Calculated properties

When Fe diffusing by the vacancy mechanism in MoN (molybdenum mononitride) [Pnma, #62] (replacing molybdenum, paired with a molybdenum vacancy, with b < c < a) is calculated with RPBE on r2SCAN geometries (remark: not checked against measurements; the perfect host can distort, which makes this less sure; activation energies built on it missed their lab check), the Em along [010] is 2.17 eV, the upper estimate of the hopping barrier for two-dimensional migration within the (100) plane is 2.60 eV, the Em (3D), upper bound is 2.92 eV and the energy of the highest solute–vacancy exchange transition state above the lowest-energy solute–vacancy pair is 1.14 eV.
We ran LAK with a full core hole on r2SCAN geometries on an O atom (of a hydroxyl; neighbours Ga at 1.94 Å (which has 4 O), Zn at 2.19 Å (4 O), Zn at 2.21 Å (4 O); H at 0.989 Å; 0.99 Å from the defect) at interstitial H (charge +1; as a hydroxyl; nearest metals Ga at 2.4 Å, Ga at 2.6 Å, Zn at 2.7 Å, Zn at 2.9 Å and In at 3.2 Å) in amorphous InGaZnO4 of low density (4.75 g/cm³) (remark: such values missed their lab check; a learned potential made the glass) and found that its O K-edge XAS onset shift vs. the same atom in the defect-free structure is 2.25 eV and its ΔE_centroid (O K-edge XAS, relative to the same atom without the defect) is 0.79 eV.
When NiGe (nickel germanide) [Pnma, #62] (MnP structure with b < a < c, sheared on the (101) plane in the [010] direction, remaining stresses relaxed to zero) is calculated with r2SCAN meta-GGA (remark: the structure may change to another form before the highest stress), the length of the most stretched Ni–Ni bond at 21% shear strain is 3.735 Å, the length of the most stretched Ni–Ni bond at 21.4% shear strain is 3.767 Å, the length of the most stretched Ni–Ni bond at 22.8% shear strain is 3.920 Å and the length of the most stretched Ni–Ni bond at 24.5% shear strain is 3.953 Å.
When Sc on Al's site in α-Al2O3 [R-3c] (in its lowest form at each charge) is calculated with DD-r2SCAN (remark: not checked against measurements), the donor level (+/0) above Ev is 1.11 eV, the pressure coefficient of ε(+1/0) − EV is -12 meV/GPa and the pressure derivative of the (+1/0) level depth below the conduction-band minimum is 62 meV/GPa.
When an O atom (bonded to 3 In and 1 Zn; 3.26 Å from the defect) at an O vacancy holding one H (charge +1; as H on metal; the missing O was bonded to 3 In; nearest metals In at 2.0 Å, In at 2.3 Å, In at 3.4 Å, In at 3.6 Å and In at 3.8 Å) in In-Zn-O in the amorphous phase (In:Zn at. ratio 2:1) is calculated with r2SCAN meta-GGA (remark: such values missed their lab check; a learned potential made the glass), the C_Q (e²qQ/h) of ¹⁷O is 2.12 MHz and the electric-field-gradient (EFG) asymmetry η is 0.76.
We ran RPBE on isolated Nb(ads) at step B (triangular microfacet) of Ir(111) (remark: the same calculation in r2SCAN+rVV10 missed its lab check on metal adatoms) and found that its ΔE_ads at the bottom of the step, from the free atom (negative for exothermic adsorption) is -7.420 eV.
We ran r2SCAN on HSE06 geometries on substitutional Li on the Al site neighboring substitutional Mg on the Al site in 2H-aluminum nitride (charge -1, spin 1, about Cs symmetry, nucleus: N with 3 Al at 1.82 to 1.85 Å and 1 Li at 1.92 Å, 3.23 Å from the atom with the most spin, mean of 2 alike) (remark: in a test radical the isotropic part was over 25% off the all-electron value) and found that its ¹⁴N Fermi contact hyperfine constant is 3.72 MHz and its axial part b of the ¹⁴N hyperfine interaction (A∥ = a_iso + 2b) is 1.85 MHz.
We ran HSE06-D3(BJ)//r2SCAN+rVV10 on the reaction O-SiH3* + Me2NNH2 → O-SiH2(NHNMe2)* + H2 (co-reactant's ligand exchange; following O-H* + SiH3(NiPr2) → O-SiH3* + HNiPr2; the grafted Si is bonded to one O of the surface) on α-cristobalite SiO2(101) with 4.9 single silanols per nm² (1.63 nm² cell) (remark: not checked against measurements) and found that its pre-reaction adsorption energy (negative = energetically favorable) is -0.93 eV, its ΔE from infinitely separated reactants to infinitely separated products is -0.79 eV, its E_rxn at the preferred site among those considered (non-interacting reactants to non-interacting products) is -1.11 eV, its reaction energy ΔEr before product desorption, referenced to the separated reactants is -0.91 eV and its E_des of the gas-phase product is 0.12 eV.
When the reaction Sc(Me-amd)Cp2* → Sc(CH3NC(CH3)NCH2)Cp2* + H* on Al/Sc-terminated Al3Sc(111) precovered with 2.5 CH3CH(CH2)CH3 per nm² (2.03 nm² cell, Me-amd: N,N'-dimethylacetamidinate) is calculated with r2SCAN+rVV10//rev-vdW-DF2 (remark: the same calculation in rev-vdW-DF2 missed its lab check on clean surfaces' barriers; any barrier to entering the layer is left out), the Ea,app (from the gas-phase reactant) is 0.06 eV.
We ran r2SCAN+rVV10 on an isolated Cu adatom on monolayer WS2 under 3% biaxial tensile strain and found that its nearest S neighbor distance in the transition-state geometry of the most favorable hop is 2.24 Å, its perpendicular height at the transition state for the most favourable hop, referenced to the clean surface's highest atom is 1.53 Å, its Bader charge at the transition state for the most favourable hop is 0.33 e and its abs(μ_spin) on the adatom (Hirshfeld, easiest-hop saddle) is 0.40 μ_B.
We ran r2SCAN meta-GGA on substitutional Cl on the O site neighboring substitutional Na on the Cu site in cuprite (cuprous oxide) (in the q = +1 charge state) and found that its net Bader charge of one copper atom located 3.2 Å from the centre of the defect is 0.51 e, its net Bader charge of one copper atom located 3.3 Å from the centre of the defect is 0.57 e, its average Bader charge of 2 Cu atoms 3.4 Å from the defect center is 0.55 e, its Cu Bader charge QB (single atom, 3.5 Å from defect centre, 3rd highest value among 3 types there) is 0.45 e, its q_Bader(Cu) for one atom at 3.5 Å from the defect center (2nd highest in value of 3 site types there) is 0.51 e and its Bader charge of one Cu atom 3.5 Å from the defect center (highest of 3 distinct values at that distance) is 0.57 e.
We ran r2SCAN+rVV10 on a surface W atom (bonded to 10 W, and to C and Al of the adsorbate; 0.1 Å above the adsorbate-free surface's top heavy atom) beside intact adsorbed AlMe2Cl on adsorbate-free W(110) (adsorbed at a surface density of 0.88 × 10¹⁴ per cm²) (remark: at best metastable, as a reacted form is lower) and found that its shortest W–W bond length is 2.73 Å, its d_max(W–W) is 3.22 Å, its W–C(ads) bond length is 2.51 Å and its W–Al(ads) bond length is 2.77 Å.
We ran LDA on r2SCAN+rVV10 geometries on an orthorhombic (Pca2_1) HfO2(001) ferroelectric capacitor with Mo(110) electrodes at zero bias (8 cation planes thick, bcc Mo strained to fit the film, abrupt single-domain model, polarization counted from cubic fluorite, with 1/2 N added for each outermost cation at its top interface, polarized toward the top interface) (remark: the same calculation in HSE06 missed its lab check) and found that its Φn (P pointing away from the interface) is 1.53 eV, its electron barrier Φe at the interface with positive bound polarization charge is 1.51 eV, its hole barrier Φh at the interface with negative bound polarization charge is 2.76 eV and its hole Schottky barrier height with polarization pointing toward the interface is 2.78 eV.
We ran r2SCAN meta-GGA on a substitutional Rh dopant in C (carbon) [Fd-3m, #227] (total magnetization (μB): 0 for q = +1, 1 for q = 0) (remark: such energies were too low in their lab check) and found that its vertical emission energy for recombination of a conduction band electron with the defect in charge state +1 is 1.63 eV, its Franck-Condon photoionization energy for electron release from charge 0 is 2.19 eV, its vertical optical emission energy, defect to valence band, charge 0 before capture is 2.17 eV and its vertical hole photoionization energy of the defect in charge state +1 is 2.73 eV.
We ran PW6B95-D3(BJ)//ωB97X-D3(BJ) (ωB97X-V for some structures) on the reactant complex of the gas-phase abstraction Ru(C6H6)(chd) + O → Ru(cyclo[CH2CHCHCHCHCH])(C6H6) + OH (triplet; chd: 1,3-cyclohexadiene) (remark: not checked against measurements) and found that its relative enthalpy at 298 K (vs. separated reactants) is -202.3 kJ/mol.
We ran HSE06 ΔSCF on r2SCAN+rVV10 geometries on a C atom (bonded to H and 2 C, and to Si of the surface; one of 2 alike) of intact adsorbed aniline on non-passivated (11-20) surface of 4H-SiC (adsorbed at a surface density of 0.93 × 10¹⁴ per cm²) and found that its C 1s core-level binding energy (CLBE, from the surface's pre-adsorption vacuum level, aligned to one measured peak) is 289.47 eV and its C 1s binding energy shift relative to the substrate peak is 1.58 eV.
We ran r2SCAN+rVV10 on rev-vdW-DF2 geometries on an ordered monolayer of the carboxylic acid C12H25NO2 (R-COOH → RCOO* + ½ H2, R = 11-aminoundecyl) on bare Cu(100) substrate (remark: this kind of calculation missed its lab check) and found that its most stable coverage by energy per molecule (among 3.94, 4.51 and 5.26) is 5.26 molecules/nm².
We ran harmonic transition-state theory on optB88-vdW//rev-vdW-DF2 on CH2CH(CH2)N* → CH2CHCH2* + N* on the Al-terminated NiAl(100) surface (remark: the same calculation in rev-vdW-DF2 missed its lab check on barriers) and found that its log10 k_fwd (s⁻¹) at 200 °C is 2.2, its log10 k_fwd (s⁻¹) at 300 °C is 4.2, its log10 k_fwd (s⁻¹) at 400 °C is 5.6 and its log10 of the reverse rate coefficient in s⁻¹ per surface site at 300 °C, for unit coverages of the reacting species is 0.1.
We ran r2SCAN meta-GGA on K on Si's site in Mo3Si [Pm-3n] (remark: not checked against measurements) and found that its solution energy of K relative to bulk K and bulk Si is 9.17 eV.
When substitutional W on the Si site in Si2CN4 (silicon carbodiimide nitride) [Aea2, #41] is calculated with r2SCAN with HSE06 band edges (remark: a charge may not be stable; the carriers may be the host's own), the lowest stable defect charge state is -4 e.
We ran ωB97M-V/SMD//B3LYP-D4 on the H3PO4-assisted aqueous hydrolysis of the Si-Si bond of SiHF-Si on a cage edge, in a ten-atom silicon cluster model capped with H mimicking a (100) face (3 additional explicit water molecules, 1 M etchant, associative mechanism) (remark: this method missed its lab check) and found that its activation free energy at 25 °C (largest rise from the reactants or any earlier minimum) is 90.7 kJ/mol, its base-10 logarithm of the per-bond Eyring rate in s⁻¹ at 25 °C and an etchant concentration of 1 mol L⁻¹ is -3.1 and its base-10 logarithm of the second-order rate constant per bond in L/(mol·s) from the Eyring equation at 25 °C and infinite dilution is -3.1.
We ran RPBE//rev-vdW-DF2 on CH3N(CH2)CH2 adsorbed on η2-CuAl(001) terminated by Al and Cu (axes b < c < a) (remark: the same calculation in rev-vdW-DF2 missed its lab check) and found that its ΔE_form with CH4, NH3 and H2 gases as the energy reference is 3.20 eV.
We ran r2SCAN-D4/SMD//B3LYP-D4 on the aqueous cleavage of the Si-O bond of Si(C(CH3)3)(CH3)2-OSiH3 (a cluster model of a silylated oxide or low-k film) by HF (3 extra explicit H2O, [etchant] = 1 M, direct route, no adduct) (remark: this method missed its lab check; the change with temperature is unreliable) and found that its base-10 logarithm of the per-bond Eyring rate in s⁻¹ at 80 °C and an etchant concentration of 1 mol L⁻¹ is -5.4.
When a Zn atom (neighbours O at 1.90, 1.94 and 2.01 Å; H at 1.80 Å; nearest metal Zn at 2.83 Å; 1.8 Å from the defect) at an O vacancy holding one H (charge +1; as H on metal; the missing O was bonded to 1 In and 3 Zn; nearest metals In at 2.0 Å, Zn at 2.1 Å, Zn at 2.3 Å, Zn at 3.1 Å and Zn at 3.2 Å) in In-Zn-O in the amorphous phase (In:Zn at. ratio 1:5) is calculated with r2SCAN ΔSCF (remark: not checked against measurements; a learned potential made the glass; without the cell's charged background, about 0.2 eV higher per unit of positive charge), the ΔEB(Zn 2p) with respect to the pristine-film Zn average is 0.44 eV.